{"formula": "adsorbate-free β-Si3N4(0001)", "case": "surface Si atom (bonded to 3 N, and to F of the adsorbate; 0.2 Å below the adsorbate-free surface's top heavy atom) beside reacted CF4 (split into CF2 (on N) and 2 × F (on Si)), θ = 0.67 nm⁻²", "xc": "r2SCAN+rVV10", "remark": "the surface is metastable, as it has a lower form; other products may be lower", "shortest bond length Si-N [Å]": 1.63, "longest bond length Si-N [Å]": 1.82, "bond length Si-F (to the adsorbate) [Å]": 1.58}